Simulation summary

decomposition of HCOOH* to COOH* + H* over Ru(0001) in the presence of coadsorbed cyclopentadienyl (Cp) at 1.9 nm⁻², supercell area of 1.59 nm² by rev-vdW-DF2 -> C–H distance in the transition state, breaking bond 1.40 angstrom, magnitude of the imaginary vibrational wavenumber at the saddle point, slab kept rigid 532 cm⁻¹, net Bader charge on the adsorbate in the activated complex -0.64 e, ZPE correction to Ea,fwd -0.12 eV
surface step Rh(COD)* + O* → Rh(cyclo[CH₂CH₂CHCHCH₂CHCHCH])* + OH* on Rh(100), cod: 1,5-cyclooctadiene by rev-vdW-DF2 -> C–H distance in the transition state, breaking bond 1.42 angstrom, TS H···O distance (bond formation) 1.19 angstrom, magnitude of the imaginary vibrational wavenumber at the saddle point, slab kept rigid 1377 cm⁻¹, net Bader charge on the adsorbate in the activated complex -0.33 e, ZPE correction to Ea,fwd -0.16 eV
reaction Ir(CH2CHCHCH2)(Cp)* → Ir(cyclo[CCHCHCHCH])(CH2CHCHCH2)* + H* on Ir(211) precovered with 7.7 NH per nm², supercell area of 1.82 nm² by rev-vdW-DF2 -> C–H distance in the transition state, breaking bond 1.55 angstrom, magnitude of the imaginary vibrational wavenumber at the saddle point, slab kept rigid 850 cm⁻¹, net Bader charge on the adsorbate in the activated complex -0.19 e, ZPE correction to Ea,fwd -0.22 eV